Simulation summary

When the (0001) surface of NaTh3As4 (R-3m) is calculated with r2SCAN, the surface formation energy is 0.4 J m⁻². When the (102) surface of WSi (P4/nmm) is calculated with PBE, the surface formation energy is 2.6 J m⁻².